First-principles data

ordered GaTe0.5Se0.5, neutral Ga_Te in a sheet, 32-atom supercell / vdW-DF-cx (remark: doubtful) / workfunction 4.7 eV
NbV4In [F-43m], neutral Va_Nb, 24-atom supercell / DFT-PBEsol / near-Fermi-level density of states (DOS, window half-width ≈ 0.4 eV) 1.162 states/eV per atom